First-principles data

[Ce(C<sub>4</sub>H<sub>5</sub>O<sub>6</sub>)(H<sub>2</sub>O)<sub>6</sub>]³⁺(aq) (dodecahedral, singlet, ligand bound by 1 alcohol O and 1 carboxyl O, protonated at alcohol O and carboxyl O ×2; ligand, in any protonation state: L-tartrate) was studied in B3LYP-D4/C-PCM with 12 explicit outer waters, where its mean d(Ce–O_alcohol) equals 2.082 Å, its avg. d(Ce–O_carboxyl) equals 2.590 Å, its mean Ce–O(H2O) bond length equals 2.461 Å, its number of hydrogen bonds donated to outer-sphere water molecules equals 13 and its H-bond count with outer waters (solute as acceptor) equals 4.